First-principles data

Task: estimate the DFT-r2SCAN result for Hf_Ta (next to 4 Mo and 4 W) in ordered TaW0.75Mo0.25 in Pmmm (on 1 of 16 sublattice sites).
Answer: lattice parameter a 3.234 Å, cell length b 4.569 Å, lattice parameter c 9.121 Å, average distance from the dopant site to its 8 nearest neighbors 2.831 Å and relative change in volume per atom 0.525 %

Q: What does DFT-HSE06 give for Ni5S5O3 in Cm (remark: doubtful: it includes the strain energy of another functional's geometry)?
A: The formation energy is -0.32 eV/atom.

Task: estimate the DFT-PBEsol result for Fe_Pd in intermetallic PdNiGa in P4/nmm (on 1 of 8 sublattice sites) (remark: doubtful).
Answer: substitution energy 1.41 eV

Q: What does DFT-HSE06 give for Sb_Ir in iridium germanide (IrGe4) in P3121 (on 1 of 6 sublattice sites) (remark: doubtful: it includes the strain energy of another functional's geometry)?
A: The substitution energy is 4.13 eV.

Q: What does SCAN+rVV10 give for Pb substituting for Ti in TiPdTe4 in P-3m1 (1 in 4)?
A: The substitution energy is 1.94 eV.

Q: What does DFT-HSE06 give for strontium zinc arsenide (SrZn2As2) in I4/mmm?
A: The computed lowest direct bandgap is 1.169 eV.

Task: estimate the DFT-r2SCAN result for Cu2SiS3 in Cmc21.
Answer: volume per atom 17.4 Å3/atom

Task: estimate the DFT-PBEsol result for the (110) surface plane of intermetallic Rh5Pd in P4/mmm (5.7-Å-thick slab).
Answer: vacuum work function 5.08 eV

Task: estimate the DFT-HSE06 result for neutral V_Y in intermetallic LaYRu2Zn in Imm2 (supercell size: 30 atoms, reference: pure elements) (remark: doubtful: it includes the strain energy of another functional's geometry).
Answer: E_f 3.02 eV

Task: estimate the WC result for the (10-10) surface of Mg3Y3CuGe2 in P-62m (6.2 Å film) (remark: doubtful: it includes the strain energy of another functional's geometry).
Answer: surface energy per unit area 1.45 J m⁻²

Task: estimate the PET-MAD-S 1.6 (machine-learned potential) result for neutral V_Ag in intermetallic Mg4Pt2Ag in R-3m (supercell size: 28 atoms, reference: pure elements).
Answer: E_f 0.55 eV

Q: What does WC give for Mn_V in tantalum niobium vanadium nitride (Ta2NbVN4) in P-6m2 (on 1 of 4 sublattice sites) (remark: doubtful: the moment doesn't fit the electron count, so bands are partly filled on this k-mesh)?
A: The net magnetic moment of the simulation cell (spin only) is 1.875 μ_B and the maximum atom-resolved spin moment is 2.962 μ_B.